* HfO2 [Pca21], interstitial H, in its lowest form at each charge: HSE06 (remark: not checked against measurements) hydrostatic strain-induced shift in formation energy for charge state q = -1 at ΔV/V = -1.5%, with EF at the valence band maximum 68 meV, hydrostatic strain-induced shift in formation energy for charge state q = -1 at ΔV/V = +1.5%, with EF at the valence band maximum -62 meV, formation enthalpy change of the defect in charge state -1 with -2% equibiaxial strain in the (001) plane, Fermi energy at the valence-band edge -12 meV, formation enthalpy change of the defect in charge state -1 with +2% equibiaxial strain in the (001) plane, Fermi energy at the valence-band edge -62 meV, strain-induced shift in formation energy for charge state q = -1 with EF at the valence band maximum, uniaxial stress along [100], ε = -1% -38 meV, strain-induced shift in formation energy for charge state q = -1 with EF at the valence band maximum, uniaxial stress along [100], ε = +1% 34 meV
* 4H-silicon carbide [P6₃mc, #186], calcium-on-silicon substitution (CaSi), lowest-energy structure taken separately for each charge: HSE06 (remark: the spin is unsure; not checked against measurements) formation energy relative to the unstrained crystal at -1.5% hydrostatic volume strain, defect charge 0 294 meV, formation energy relative to the unstrained crystal at +1.5% hydrostatic volume strain, defect charge 0 -290 meV, formation enthalpy change of the defect in charge state 0 with -2% equibiaxial strain in the (001) plane 752 meV, formation enthalpy change of the defect in charge state 0 with +2% equibiaxial strain in the (001) plane -780 meV, change in defect formation energy at -1% strain under uniaxial stress along [100] for charge state 0, most favorable orientation 144 meV, change in defect formation energy at +1% strain under uniaxial stress along [100] for charge state 0, most favorable orientation -160 meV
* α-Al2O3 [R-3c], Ta on Al's site, in its lowest form at each charge: HSE06 (remark: not checked against measurements) hydrostatic strain-induced shift in formation energy for charge state q = +2 at ΔV/V = -1.5%, with EF at the valence band maximum 242 meV, hydrostatic strain-induced shift in formation energy for charge state q = +2 at ΔV/V = +1.5%, with EF at the valence band maximum -235 meV, formation enthalpy change of the defect in charge state +2 with -2% equibiaxial strain in the (001) plane, Fermi energy at the valence-band edge 626 meV, formation enthalpy change of the defect in charge state +2 with +2% equibiaxial strain in the (001) plane, Fermi energy at the valence-band edge -162 meV, strain-induced shift in formation energy for the lowest-energy defect orientation, uniaxial stress along [100], -1% strain, q = +2, EF = E_VBM 108 meV, strain-induced shift in formation energy for the lowest-energy defect orientation, uniaxial stress along [100], +1% strain, q = +2, EF = E_VBM -30 meV
* silicon (Si), arsenic substitutional adjacent to a chlorine interstitial defect (As_Si–Clᵢ), lowest-energy structure taken separately for each charge: HSE06 (remark: the pair may not be bound) hydrostatic strain-induced shift in formation energy for charge state q = +2 at ΔV/V = -1.5%, with EF at the valence band maximum 214 meV, hydrostatic strain-induced shift in formation energy for charge state q = +2 at ΔV/V = +1.5%, with EF at the valence band maximum -210 meV, formation energy relative to the unstrained crystal at -2% biaxial strain in the (001) plane, most stable orientation, defect charge +2, Fermi energy at the valence band edge 538 meV, formation energy relative to the unstrained crystal at +2% biaxial strain in the (001) plane, most stable orientation, defect charge +2, Fermi energy at the valence band edge -25 meV, strain-induced shift in formation energy for the lowest-energy defect orientation, uniaxial stress along [110], -1% strain, q = +2, EF = E_VBM 150 meV, strain-induced shift in formation energy for the lowest-energy defect orientation, uniaxial stress along [110], +1% strain, q = +2, EF = E_VBM -82 meV